DFT results

[GGA-PBEsol] monoclinic ordered CdAs₁.₅P₀.₅ (C2): average distance from As to its 4 nearest neighbors = 2.554 Å, average distance from P to its 4 nearest neighbors = 2.454 Å